Calculations on a Cu2MnNi(100) slab (I-4m2, no. 119) (7.2 Å film) with PBEsol yield a net magnetization of 1.1 μB/atom.
With r2SCAN, we obtain for AlCFeNi2 (P4/mmm, no. 123) a net magnetization of 0.3 μB/atom.
Calculations on an InNi2Np2(100) slab (P4/mbm, no. 127) (10.5 Å film) with PBEsol (remark: not the ground state) yield a net magnetization of 1.5 μB/atom.
With PBEsol, we obtain for a GdO2Rb(11-20) slab (R-3m, no. 166) (7.0 Å film) a net magnetization of 1.8 μB/atom.